Calculated properties

α-Ta by PBEsol -> N(E) within ~0.4 eV of EF 1.265 states/eV per atom
IrRuW₂O₈ (Cmm2), neutral Ru_W (site 2 of 2), 24-atom supercell by r²SCAN+rVV10 (remark: doubtful: the average over energy may be far from the value at the Fermi level itself, and can even change the other way) -> N(E) within ~0.4 eV of EF 0.312 states/eV per atom
Nb₄AsP₃ (C2), Si_P (site 1 of 2), with 16.7% silicon by PBEsol (remark: doubtful: the average over energy may be far from the value at the Fermi level itself, and can even change the other way) -> N(E) within ~0.4 eV of EF 0.357 states/eV per atom
Cu₃Co₄ (P3m1) by optB86b-vdW -> N(E) within ~0.4 eV of EF 0.827 states/eV per atom, spin polarization ratio near the Fermi energy -48.77 %, maximum local spin moment 1.578 μB
ZnCuMg (Imma) by PBEsol -> N(E) within ~0.4 eV of EF 0.254 states/eV per atom
Si₃CGe₂ (Imm2), Ga_Si (next to 2 C), with 6.67% gallium and +1.6% equibiaxial strain parallel to (001) in the ordered crystal's frame by GFN1-xTB (tight binding) -> N(E) within ~0.4 eV of EF 0.109 states/eV per atom
Si (Pm-3m) by revPBE -> N(E) within ~0.4 eV of EF 0.470 states/eV per atom
Si₂CGe (P-4m2), Al_Si (next to 4 C), with 6.25% aluminum by TPSS -> N(E) within ~0.4 eV of EF 0.117 states/eV per atom
A15 Nb₃Ge (Pm-3n), neutral Hᵢ, 32-atom supercell by WC (remark: doubtful) -> N(E) within ~0.4 eV of EF 0.939 states/eV per atom
VNbTaN₃ (P3m1) by PBE -> N(E) within ~0.4 eV of EF 0.148 states/eV per atom
TaMoSe3Te (P3m1), Nb substituting for Mo, 1 in 4 by r2SCAN (remark: doubtful) -> N(E) within ~0.4 eV of EF 0.538 states/eV per atom
C15 W₂Hf (Fd-3m) by r2SCAN -> N(E) within ~0.4 eV of EF 0.410 states/eV per atom